Simulation summary

1. 2H-ZnS: WC theoretical energy band gap 2.0 eV; vs measured: band gap 3.91 eV (2H, 2 K, gap at Gamma)
2. BaMgCu (P-6m2): PBEsol E_form 0.1 eV per atom